Calculated properties

## amorphous oxide of In and Zn in the atomic ratio 1:1, In atom (bonded to 5 O; 3.24 Å from the defect) at interstitial H (charge -1; as H on metal; nearest metals In at 1.8 Å, Zn at 2.3 Å, Zn at 2.6 Å, Zn at 2.7 Å and In at 3.2 Å)
LAK on r2SCAN geometries results
remark: such values missed their lab check, which had only other elements; a learned potential made the glass; usually not the lowest form at this charge
C_Q(¹¹⁵In): -164 MHz

## a-InGaZnO₄ at a low density of 5.53 g/cm³, In atom (bonded to 6 O at 2.08 to 2.43 Å), melt-quench model no. 3, without defects
HSE06 on r2SCAN geometries results
remark: such values missed their lab check, which had only other elements; a learned potential made the glass
C_Q(¹¹⁵In): 298 MHz

## amorphous indium gallium zinc oxide with an atomic ratio of In:Ga:Zn = 3:2:1, In atom (bonded to 5 O at 2.03 to 2.34 Å), melt-quench model no. 1, without defects
r2SCAN with semicore states results
remark: such values missed their lab check, which had only other elements; a learned potential made the glass
C_Q(¹¹⁵In): 177 MHz

## non-crystalline In₂O₃, In atom (bonded to 4 O; 3.99 Å from the defect) at an O vacancy holding one H (charge +1; as H on metal; the missing O was bonded to 4 In; nearest metals In at 1.9 Å, In at 2.2 Å, In at 2.3 Å, In at 2.5 Å and In at 3.7 Å)
r²SCAN results
remark: such values missed their lab check, which had only other elements; a learned potential made the glass
C_Q(¹¹⁵In): 102 MHz
EFG asymmetry parameter η: 0.56

## amorphous oxide of In and Ga in the atomic ratio 1:1, In atom (bonded to 6 O at 2.07 to 2.41 Å), melt-quench model no. 1, without defects
LAK on r2SCAN geometries results
remark: such values missed their lab check, which had only other elements; a learned potential made the glass; the sign means little, as η is near 1
C_Q(¹¹⁵In): 199 MHz

## amorphous indium gallium zinc oxide with an atomic ratio of In:Ga:Zn = 4:1:1, In atom (bonded to 6 O; 3.13 Å from the defect) at interstitial H (charge +1; as a hydroxyl; nearest metals In at 2.7 Å, In at 2.7 Å, In at 2.8 Å, In at 3.0 Å and In at 3.1 Å)
HSE06 on r2SCAN geometries results
remark: such values missed their lab check, which had only other elements; a learned potential made the glass; the structure isn't a minimum in HSE06; includes a lasting rearrangement of the glass
C_Q(¹¹⁵In): 178 MHz

## amorphous In-Ga-Zn oxide (In:Ga:Zn = 2:1:1), In atom (neighbours O at 2.09, 2.16, 2.17, 2.24 and 2.33 Å; H at 1.88 Å; nearest metal Ga at 3.07 Å; 1.88 Å from the defect) at interstitial H (charge -1; as H on metal; nearest metals In at 1.9 Å, In at 1.9 Å, In at 2.9 Å, Zn at 3.3 Å and Ga at 3.4 Å)
r²SCAN results
remark: such values missed their lab check, which had only other elements; a learned potential made the glass; usually not the lowest form at this charge
C_Q(¹¹⁵In): -150 MHz
EFG asymmetry parameter η: 0.12

## amorphous indium gallium zinc oxide with an atomic ratio of In:Ga:Zn = 5:1:3, In atom (bonded to 5 O; to 6 O without the defect; 2.60 Å from the defect) at an O vacancy (charge +2; the missing O was bonded to 3 In and 1 Zn; nearest metals In at 2.3 Å, In at 2.3 Å, Zn at 2.6 Å, In at 2.6 Å and In at 3.7 Å)
r²SCAN results
remark: such values missed their lab check, which had only other elements; a learned potential made the glass
C_Q(¹¹⁵In): 197 MHz
EFG asymmetry parameter η: 0.58

## amorphous indium gallium zinc oxide with an atomic ratio of In:Ga:Zn = 1:1:2, In atom (bonded to 6 O; 2.62 Å from the defect) at interstitial H (charge -1; as a hydroxyl; nearest metals Zn at 2.5 Å, In at 2.6 Å, Zn at 2.6 Å, Zn at 2.9 Å and Zn at 3.0 Å)
LAK on r2SCAN geometries results
remark: such values missed their lab check, which had only other elements; a learned potential made the glass; it may ionize in a larger cell; metals trap two of the electrons, and in HSE06 such forms are almost never as stable as charge +1; includes a lasting rearrangement of the glass
C_Q(¹¹⁵In): -61 MHz

## amorphous In-Ga oxide (In:Ga = 3:1), In atom (bonded to 5 O; 2.83 Å from the defect) at an O vacancy (charge 0; the missing O was bonded to 3 In; nearest metals In at 1.8 Å, In at 2.2 Å, In at 2.3 Å, In at 2.8 Å and Ga at 3.8 Å)
HSE06 on r2SCAN geometries results
remark: such values missed their lab check, which had only other elements; a learned potential made the glass; the sign means little, as η is near 1
C_Q(¹¹⁵In): -72 MHz

## amorphous In-Ga-Zn oxide (In:Ga:Zn = 10:1:1), In atom (bonded to 5 O at 2.10 to 2.19 Å), defect-free, quenched sample 1
r²SCAN results
remark: such values missed their lab check, which had only other elements; a learned potential made the glass
C_Q(¹¹⁵In): 193 MHz
EFG asymmetry parameter η: 0.59

## amorphous In-Zn oxide (In:Zn = 1:3), In atom (bonded to 5 O; 3.75 Å from the defect) at an O vacancy (charge +2; the missing O was bonded to 1 In and 4 Zn; nearest metals Zn at 2.0 Å, Zn at 2.0 Å, In at 2.3 Å, Zn at 2.8 Å and Zn at 2.9 Å)
HSE06 on r2SCAN geometries results
remark: such values missed their lab check, which had only other elements; a learned potential made the glass
C_Q(¹¹⁵In): -187 MHz